Calculated properties

At the PBEsol level, CuO (copper monoxide) in P42/mmc, tetragonal shows a N(E) within ~0.2 eV of EF of 0.550 states/eV per atom and a mean magnitude of the group velocity on the Fermi surface of 2.998 10⁵ m/s.
At the PBE level, ordered InAs0.4Sb0.6 in I-4m2, tetragonal shows a G_VRH of 20.86 GPa, a polycrystalline Young's modulus (Hill) of 53.46 GPa, an elastic tensor component C11 of 72.83 GPa, an elastic tensor component C12 of 18.47 GPa, an elastic tensor component C13 of 31.19 GPa and an elastic tensor component C33 of 58.86 GPa.
At the MACE-MPA-0 (machine-learned potential) level, MgSn2O5 in Cmcm shows a V/N of 13.4 Å³/atom.
According to PBE, CsCl-type MgRh has a mean magnitude of the group velocity on the Fermi surface of 5.766 10⁵ m/s.
According to PBE, Pt2Al3 in P-3m1 has a V/N of 16.4 Å³/atom.
At the PBE level, the (110) TiNbSi4 surface in F222, orthorhombic (film 8.3 angstroms in thickness) shows a N(E) within ~0.2 eV of EF of 0.469 states/eV per atom.
According to LDA, a (100)-oriented film of Lu2Pd2In (roughly 8 angstroms thick, using the ordered phase's crystallographic axes, outermost lutetium atoms replaced by lanthanum) has a theoretical electronic band gap of 0.00 eV.
At the PBE level, a substitutional scandium impurity at the titanium site (Sc(Ti)) in ordered SrZr0.5Ti0.5O3 in I4/m, tetragonal (site fraction 1/4) shows a lattice parameter along the a axis of 5.748 angstrom, a c-axis lattice parameter of 8.111 angstrom, a ⟨d⟩ from the doped site to its 6 NNs of 2.091 angstrom and a volume change per atom of 1.788 %.
According to WC, the (110) half-Heusler ScPdSb surface (film 4.4 angstroms in thickness) has a VBM depth below vacuum of 3.88 eV.
At the PBE+D3(BJ) level, a 2D form of InS (indium(II) sulfide) in P63/mmc, hexagonal (layer count 3) shows a CBM depth below vacuum of 4.83 eV.
According to r²SCAN, the (11-20) ordered Si0.5Ge0.5 surface in P3m1, trigonal (hydrogen-terminated film, 7.9 Å thick) has a surface energy referenced to the bulk and molecular H2 of 0.214 J/m2.
At the PBEsol level, the (100) face of InCl (indium monochloride) in Cmcm, orthorhombic (film 8.6 angstroms in thickness) shows a VBM depth below vacuum of 5.06 eV.
According to LDA, the (11-20) CaMn2PAs surface in P3m1, trigonal (film 7.5 angstroms in thickness) has a net magnetic moment μ of 0.81 μB per atom.
At the LDA level, the (110) anatase-type zirconium(IV) oxide surface in I41/amd, tetragonal (film 7.0 angstroms in thickness) shows a surface energy per unit area of 1.90 J/m2. Measurements on ZrO2 (amorphous) find a mean surface energy of 0.7 J/m² (surface enthalpy, derived from calorimetric data).
At the PBE level, ordered LaPd2As1.5P0.5 in Amm2, orthorhombic shows a N(E) within ~0.4 eV of EF of 0.328 states/eV per atom.
At the PBE+D4 level, the (11-20) LiInAsCl surface in R3m, rhombohedral (film 8.4 angstroms in thickness) shows a VBM depth below vacuum of 5.18 eV.